DFT results

Q: What does r2SCAN's bands fitted to HSE06's (with spin-orbit coupling) give for monoclinic CdSb2 (P2_1/c)?
A: The band gap of the bands used, in HSE06 with spin-orbit coupling is 0.61 eV.

Q: What does r2SCAN's bands fitted to HSE06's (with spin-orbit coupling) give for Tl4Ni3PdO14 (R-3m) (temperature: 900, bands: hse06, carriers: electrons, doping: 19)?
A: The band gap of the bands used, in HSE06 with spin-orbit coupling is 2.00 eV.